DFT results

## TaZnCaN3 (100) surface (No. 9)
r2SCAN meta-GGA results
E_surf: 0.96 J/m^2

## Ca2ScTaO6 (P-1), (001) surface
r2SCAN meta-GGA results
E_surf: 1.43 J/m^2

## IrRu3Bi4O14 (10-11) surface (No. 166)
r2SCAN meta-GGA results
E_surf: 0.94 J/m^2

## ScAgO2 (01-12) surface (No. 166)
r2SCAN meta-GGA results
remark: perhaps lowered by a distortion
E_surf: 0.74 J/m^2